DFT results

compound, symmetry, case, theory, remark, result
MoN, "P6_3/mmc, no. 194", "S replacing N, 1 of 16 replaced", LDA, -, DOS within ~0.4 eV of EF 0.439 states/eV per atom
Hf4AgZnAlGa5, P-1, -, GGA-PBE, -, DOS within ~0.4 eV of EF 0.516 states/eV per atom; ΔE_mix vs. C2/m Hf4AgZnAl6 and C2/m Hf4AgZnGa6 -3.792 meV/atom
Cu2TlTe2, "I4/mmm, no. 139", "Ni replacing Cu, 10% Ni doping", r²SCAN, -, DOS within ~0.4 eV of EF 0.378 states/eV per atom
MoP, "P3m1, no. 156", "C replacing P, 1 of 18 replaced", GGA-PBE, -, DOS within ~0.4 eV of EF 0.427 states/eV per atom
Ta2W3N5, "P-6m2, no. 187", "C replacing N (next to 6 Ta), 20% C doping", GGA-PBE, -, DOS within ~0.4 eV of EF 0.400 states/eV per atom
VNbO4, Cmmm, -, GGA-PBE, -, DOS within ~0.4 eV of EF 0.530 states/eV per atom; spin polarization near EF 82.89 %; largest on-site spin moment 1.598 Bohr magnetons
ordered Ta0.75Nb0.25W, "Pmmm, no. 47", -, optB88-vdW, -, DOS within ~0.4 eV of EF 0.731 states/eV per atom; ΔE_mix vs. Pmmm Ta3W5 and Pmmm Ta3Nb5 -12.34 meV/atom
ordered CuIn0.5Al1.5, "Fmm2, no. 42", -, optB88-vdW, -, DOS within ~0.4 eV of EF 0.333 states/eV per atom
MnP-type NiSi, -, "Ga replacing Si, 1 of 16 replaced", r²SCAN, "doubtful: the k-mesh, or the interpolation on it, may be too coarse", DOS within ~0.4 eV of EF 0.265 states/eV per atom
Pb2Si4C5Ge, "Cm, no. 8", -, LAK, "doubtful: the cells may differ in a second way, such as a distortion that only some of them made, so their differences needn't come from the stated change", DOS within ~0.4 eV of EF 0.174 states/eV per atom
Ca3VCAs2, "P-6m2, no. 187", -, GGA-PBEsol, -, DOS within ~0.4 eV of EF 0.610 states/eV per atom; spin polarization near EF 26.66 %; largest on-site spin moment 1.934 Bohr magnetons
CSi7, "Amm2, no. 38", "neutral Si vacancy (site 2 of 5), cell size N_atoms = 32", GGA-PBEsol, -, DOS within ~0.4 eV of EF 0.196 states/eV per atom